Calculated properties

| Crystal | Space group | Theory | Result |
|---|---|---|---|
| intermetallic FeCo3 | Imma, No. 74 | DFT (r2SCAN) | per-atom electron population of the occupied Fe(3d) states 6.7; centre of gravity of the occupied Fe 3d states with respect to the Fermi energy -3.42 eV; per-atom electron population of the occupied Co(3d) states 7.7; centre of gravity of the occupied Co 3d states with respect to the Fermi energy -3.15 eV |
| nickel indium germanide Ni9InGe2 | P4/mmm, No. 123 | DFT (r2SCAN) | per-atom electron population of the occupied Ge(4s) states 1.5; centre of gravity of the occupied Ge 4s states with respect to the Fermi energy -9.72 eV; per-atom electron population of the occupied Ge(4p) states 3.0; centre of gravity of the occupied Ge 4p states with respect to the Fermi energy -4.90 eV |
| intermetallic SrCa4Ag | P21/m, No. 11 | DFT (r2SCAN) | per-atom electron population of the occupied Ag(4d) states 9.9; centre of gravity of the occupied Ag 4d states with respect to the Fermi energy -5.15 eV |
| Rb2SiO3 (rubidium silicate) | P21/c, No. 14 | DFT (r2SCAN) | per-atom electron population of the occupied Rb(4p) states 6.0; occupied Rb 4p band center relative to the valence band maximum -9.45 eV; per-atom electron population of the occupied Si(3p) states 1.0; occupied Si 3p band center relative to the valence band maximum -3.72 eV; per-atom electron population of the occupied O(2p) states 5.2; occupied O 2p band center relative to the valence band maximum -1.88 eV |
| zirconium cobalt germanide ZrCo2Ge2 | I4/mmm, No. 139 | DFT (r2SCAN) | per-atom electron population of the occupied Ge(4p) states 3.1; centre of gravity of the occupied Ge 4p states with respect to the Fermi energy -4.06 eV |
| copper manganese chloride Cu2MnCl6 | P21/c, No. 14 | r2SCAN+U | per-atom electron population of the occupied Cu(3d) states 9.4; occupied Cu 3d band center relative to the valence band maximum -4.06 eV; per-atom electron population of the occupied Mn(3d) states 5.2; occupied Mn 3d band center relative to the valence band maximum -3.02 eV; per-atom electron population of the occupied Cl(3p) states 5.5; occupied Cl 3p band center relative to the valence band maximum -2.75 eV |
| calcium palladium tin phosphide CaPd4SnP2 | P4/mmm, No. 123 | DFT (r2SCAN) | per-atom electron population of the occupied Pd(4d) states 9.3; centre of gravity of the occupied Pd 4d states with respect to the Fermi energy -3.57 eV; per-atom electron population of the occupied Sn(5s) states 1.5; centre of gravity of the occupied Sn 5s states with respect to the Fermi energy -8.00 eV; per-atom electron population of the occupied Sn(5p) states 2.7; centre of gravity of the occupied Sn 5p states with respect to the Fermi energy -3.68 eV |
| magnesium zirconium niobium nitride Mg4ZrNb3N8 | R-3m, No. 166 | DFT (r2SCAN) | per-atom electron population of the occupied Zr(4d) states 2.2; centre of gravity of the occupied Zr 4d states with respect to the Fermi energy -4.98 eV; per-atom electron population of the occupied Nb(4d) states 3.2; centre of gravity of the occupied Nb 4d states with respect to the Fermi energy -4.66 eV; per-atom electron population of the occupied N(2p) states 4.4; centre of gravity of the occupied N 2p states with respect to the Fermi energy -4.54 eV |
| intermetallic Mg4In7Sn | P-1, No. 2 | DFT (r2SCAN) | per-atom electron population of the occupied Sn(5p) states 2.7; centre of gravity of the occupied Sn 5p states with respect to the Fermi energy -3.23 eV |
| Tl2TiCl2F4 | C2/m, No. 12 | DFT (r2SCAN) | per-atom electron population of the occupied Tl(6s) states 1.9; occupied Tl 6s band center relative to the valence band maximum -2.40 eV; per-atom electron population of the occupied Tl(6p) states 0.5; occupied Tl 6p band center relative to the valence band maximum -2.80 eV; per-atom electron population of the occupied Ti(3d) states 1.9; occupied Ti 3d band center relative to the valence band maximum -4.02 eV |
| barium nickel platinum nitride Ba2NiPtN | P4/mmm, No. 123 | DFT (r2SCAN) | per-atom electron population of the occupied N(2p) states 4.4; centre of gravity of the occupied N 2p states with respect to the Fermi energy -3.68 eV |
| Pb7TeBr12 | R-3, No. 148 | r2SCAN+rVV10 | per-atom electron population of the occupied Pb(6s) states 2.0; occupied Pb 6s band center relative to the valence band maximum -6.77 eV; per-atom electron population of the occupied Pb(6p) states 1.4; per-atom electron population of the occupied Te(5s) states 1.8; occupied Te 5s band center relative to the valence band maximum -10.02 eV; per-atom electron population of the occupied Te(5p) states 4.5 |